DFT results

tetragonal rutile SnO2, N incorporated on the O sublattice adjacent to Zn incorporated on the Sn sublattice, charge 0, spin 1/2, about C1 symmetry by PBEsol on HSE06 geometries -> total spin population on the N atoms 0.61 electrons, total spin population on the O atoms 0.35 electrons, total spin population on the Sn atoms 0.01 electrons, total spin population on the Zn atoms 0.03 electrons
zircon (ZrSiO4), N incorporated on the O sublattice adjacent to N incorporated on the O sublattice, charge -1, spin 1/2, about C1 symmetry by HSE06 (remark: this charge is never the stable one) -> total spin population on the N atoms 0.91 electrons, total spin population on the O atoms 0.09 electrons, total spin population on the Si atoms 0.01 electrons, total spin population on the Zr atoms -0.01 electrons
beta-Si3N4, Rh incorporated on the Si sublattice, charge 0, spin 1/2, about Cs symmetry by PBEsol on HSE06 geometries -> total spin population on the N atoms 0.43 electrons, total spin population on the Rh atoms 0.51 electrons, total spin population on the Si atoms 0.06 electrons
alpha-quartz SiO2, N incorporated on the O sublattice adjacent to Na at an interstitial site, charge +1, spin 1/2, about C1 symmetry by r²SCAN on HSE06 geometries -> total spin population on the N atoms 0.86 electrons, total spin population on the Na atoms 0.00 electrons, total spin population on the O atoms 0.14 electrons, total spin population on the Si atoms 0.00 electrons